Computed values

- reaction Mo(PhEt)2* + O* → Mo(PhEt)* + cyclo[C(CH2CH3)(O)CHCHCHCHCH]* on Mo(110) precovered with 4.6 O per nm², 1.75 nm² cell, PhEt: ethylbenzene: harmonic transition-state theory on r2SCAN+rVV10//rev-vdW-DF2 (remark: the same calculation in rev-vdW-DF2 missed its lab check on clean surfaces' barriers; only an estimate, as no saddle converged; may be too fast, as any rise to the separated fragments isn't counted) log10 of the forward rate constant in s⁻¹ (200 °C, per site at unit coverages) -0.5, log10 of the forward rate constant in s⁻¹ (300 °C, per site at unit coverages) 1.8, log10 of the forward rate constant in s⁻¹ (400 °C, per site at unit coverages) 3.4
- an O vacancy holding one H in amorphous In-Ga-Zn oxide (In:Ga:Zn = 3:2:1), mean over sites: DD-PBE0 + transition-state theory with r2SCAN prefactors (remark: a learned potential made the glass; not checked against measurements; in r2SCAN it would probably ionise first at some sites) log10 of the lowest-barrier hop's rate per second (charge +1, from H on metal to a hydroxyl, at 100 °C) -3.4, log10 of the lowest-barrier hop's rate per second (charge +1, from H on metal to a hydroxyl, at 250 °C) 1.3, log10 of the lowest-barrier hop's rate per second (charge +1, from H on metal to a hydroxyl, at 400 °C) 4.0
- a-InGaZnO4 at a low density of 4.75 g/cm³, Zn atom (neighbours O at 1.96, 1.98, 2.02 and 2.02 Å; nearest metal Zn at 3.08 Å; 4.09 Å from the defect) at an O vacancy holding one H (charge 0; as H on metal; the missing O was bonded to 2 In and 1 Ga; nearest metals Ga at 1.8 Å, In at 2.0 Å, In at 3.0 Å, Zn at 3.1 Å and In at 3.8 Å): r2SCAN meta-GGA (remark: a learned potential made the glass; this form is never the stable one in HSE06) net s spin on the atom (in its PAW sphere) 0.001 electrons, net p spin on the atom (in its PAW sphere) 0.003 electrons, net d spin on the atom (in its PAW sphere) 0.006 electrons
- the aqueous cleavage of the Ge-O bond of Ge(OH)3-OGe(OH)3 (a cluster model of GeO2) by NH3, 3 further explicit waters, etchant at 1 mol/L, associative path: LC-ωPBE-D3(BJ)/SMD//B3LYP-D4 (remark: this method missed its lab check) Gibbs energy of the reactant complex relative to the separated reactants (25 °C) 14.1 kJ/mol, Gibbs energy of the first transition state relative to the separated reactants (Ge-N forms, 25 °C) 32.6 kJ/mol, Gibbs energy of the first intermediate relative to the separated reactants (adduct, 25 °C) 5.9 kJ/mol, Gibbs energy of the second transition state relative to the separated reactants (Ge-O forms, 25 °C) 35.4 kJ/mol, Gibbs energy of the second intermediate relative to the separated reactants (adduct, 25 °C) 28.5 kJ/mol, Gibbs energy of the third transition state relative to the separated reactants (2 H transfers, 25 °C) 60.5 kJ/mol